{"formula": "LaZr2CrN4", "sg": "P2_1/m, no. 11", "case": "P_{N} center (next to 1 Cr), 1 out of 16", "xc": "HSE06 hybrid DFT", "D(E) averaged from about 0.4 eV below to about 0.4 eV above EF [states/eV per atom]": 0.219, "spin polarisation in the vicinity of the Fermi level [%]": -31.37, "net spin magnetic moment per cell [Bohr magnetons]": 12.51, "largest single-site spin moment (m_max) [Bohr magnetons]": 2.647}